Computed values

Crystal & System & Method & Remark & Lowest principal value of the static dielectric constant κ & Intermediate principal component of the diagonalized static dielectric tensor & Static relative permittivity ε$_{r}$ (maximum principal value) \\
\hline
perovskite SrZrO$_{3}$:Zn (1 Zn_Sr per 8 f.u.) & zero stress, Pm, pseudocubic a ≤ b ≤ c, monodomain, 0 K, clamped & DFT (PBEsol) & the same calculation in r2SCAN+rVV10 missed its lab check; the cell is polar, so this may be a frozen ferroelectric's response; its force constants are noisier than usual & 29.3 & 33.1 & 35.0 \\